DFT results

When MoCl5 adsorbed on a full inhibitor layer of octylphosphonic acid (bound by OctPO3H2 + OH* → PC8H18O3* + H2O; 4.1 per nm²), less one molecule per cell, on amorphous SiO2 with 4.1 OH per nm² (1.45 nm² cell) is calculated with transition-state theory on r²SCAN+rVV10 (remark: not checked against measurements; one patch of a glass that a learned potential made; the reference layer relaxed to a lower form; the slab has a lower form; with estimated vibrations), the Arrhenius activation energy for molecular desorption (400 °C) is 0.63 eV, the lg(A/s⁻¹) for desorption of the undissociated molecule, T = 400 °C is 16.5, the log10[k_des,mol (s⁻¹)] at 250 °C is 10.5, the log10[k_des,mol (s⁻¹)] at 400 °C is 11.8 and the log10[k_des,mol (s⁻¹)] at 550 °C is 12.7.
We ran r²SCAN+rVV10 on the reaction Ge-H* + RuO4 → Ge-(RuO4·H)* on Ge(100)-(2×1), with one H on each dimer atom (1.28 nm² cell) (remark: this method missed its lab check on barriers; a lower path may exist; the path was followed in a higher electronic state) and found that its apparent barrier (transition state vs. separated reactants) is -0.42 eV.
When tetrakis(dimethylamido)hafnium adsorbed on a full inhibitor layer of 3-hexyne (bound by hexyne + H* → C6H11*; 2.8 per nm²), less one molecule per cell, on OH-covered wurtzite CoO(0001) (5.7 bridging OH/nm²) as a model for the native oxide on Co (in-plane cell area 1.40 nm²) is calculated with transition-state theory on HSE06-D3(BJ)//r²SCAN+rVV10 (remark: not checked against measurements; it binds more strongly between the inhibitors; rates may be too high at low temperature; with estimated vibrations), the Arrhenius activation energy for molecular desorption (250 °C) is 0.83 eV, the log10[k_des,mol (s⁻¹)] at 150 °C is 9.1, the log10[k_des,mol (s⁻¹)] at 250 °C is 11.1 and the log10[k_des,mol (s⁻¹)] at 350 °C is 12.3.
When the reaction [C7H5O2]* + MoCl5 → Cl* + [C7H5O2]MoCl4* at a full inhibitor layer of benzoic acid (bound by PhCOOH → C7H5O2* + ½ H2; 2.0 per nm²) on clean (110) surface of tungsten (1.48 nm² slab cell, gas phase at 10 Pa) is calculated with transition-state theory on r²SCAN+rVV10 (remark: not checked against measurements; from a constrained structure, not a true saddle; the product can fall back, so it assumes a further step that takes 1 s; with estimated vibrations), the log10 of the site-normalised net rate (s⁻¹) at 250 °C, parallel reactions not considered is -0.8, the log10 of the site-normalised net rate (s⁻¹) at 400 °C, parallel reactions not considered is -1.1 and the log10 of the site-normalised net rate (s⁻¹) at 550 °C, parallel reactions not considered is -3.3.